{"compound": "amorphous Si3N4 surface with 4.3 NH2 nm⁻² and 4.3 NH nm⁻²", "system": "MoO2Br2 adsorbed on a full inhibitor layer of acetic acid (bound by AcOH + NH2* → C2H3O2* + NH3; 4.3 per nm²), less one molecule per cell,, 1.16 nm² cell, gas at 10 Pa", "method": "transition-state theory on HSE06-D3(BJ)//r²SCAN+rVV10", "remark": "not checked against measurements; one patch of a glass that a learned potential made; the slab has a lower form; with estimated vibrations", "log10 θ_eq of the intact molecule at 400 °C, neglecting reactions": -2.6}
{"compound": "methylated amorphous SiO2 (a model of SiOCH), with 2.8 Si-CH3 and 1.4 OH per nm²", "system": "thiophene adsorbed, 1.45 nm² cell, gas at 10 Pa", "method": "transition-state theory on HSE06-D3(BJ)//r²SCAN+rVV10", "remark": "not checked against measurements; one patch of a glass that a learned potential made; the slab may have a lower form", "log10 θ_eq of the intact molecule at 250 °C, neglecting reactions": -5.9}